1. MoN6Sc5 (space group No. 12): r2SCAN meta-GGA E_f -1.91 eV per atom
2. cubic CdTe(110)/antifluorite Na2O(110) interface: r²SCAN+rVV10 work of separation 0.646 J/m2, minimum interfacial distance 2.17 angstrom, interfacial dipole shift 1.80 eV